1. CdTa2O6 (space group C2/m): DFT-PBEsol harmonic mean of the directional hole effective masses 1.145 mₑ
2. ClEuF (space group #129), under uniaxial strain of +2% in the [001] direction: DFT-HSE06 largest local magnetic moment (spin contribution) 6.726 μB
3. N₃VZr₂ (space group #71), under uniaxial strain of -0.5% in the [100] direction: DFT-PBEsol maximum first-shell Zr–neighbour separation r_max 2.270 angstrom, mean ε_trans 0.136 %
4. Cr3Al2C2 (space group Cmmm), on the lattice of Cr3Al2B2: DFT-r2SCAN mean density of states in a window of roughly ±0.2 eV centred on EF 0.476 states/eV per atom, spin polarization P close to the Fermi level -16.75 %, largest local magnetic moment (spin contribution) 2.360 μB
5. SrMg6Zn4 (space group P-6m2): r2SCAN+rVV10+SOC mean density of states in a window of roughly ±0.4 eV centred on EF 0.357 states/eV per atom
6. Br₂Cl₂I₂Rb₂Te (space group #12), under uniaxial strain of -3% in the [010] direction: GLLB-SC harmonic mean of the directional hole effective masses 1.491 mₑ
7. AuHfNi₄ (space group #216): HISS+SOC calculated bandgap energy 0.00 eV
8. InO₈ScSe₂ (space group #164): mTASK effective mass of electrons 1.00 mₑ